Computed values

compound  symmetry  system  theory  atomic volume [Å3/atom]
hexagonal Zr4RuAlC2  P-6m2  P = 8 GPa  PET-MAD-S 1.6 (machine-learned potential)  15.7